Simulation summary

reduced-density amorphous InGaZnO4 (ρ = 4.75 g cm⁻³), In atom (neighbours O at 2.05, 2.12, 2.14 and 2.26 Å; H at 1.85 Å; nearest metal Zn at 3.09 Å; 1.85 Å from the defect) at an O vacancy holding one H (charge -1; as H on metal; the missing O was bonded to 2 In and 1 Ga; nearest metals Ga at 1.9 Å, In at 2.0 Å, In at 2.2 Å, Zn at 3.3 Å and Zn at 3.4 Å); LAK on r2SCAN geometries (remark: such values missed their lab check, which had only other elements; a learned potential made the glass; the structure isn't a minimum in HSE06; metals trap two of the electrons, and in HSE06 such forms are almost never as stable as charge +1); ¹¹⁵In nuclear quadrupole coupling constant (C_Q): 135 MHz; EFG asymmetry parameter η: 0.39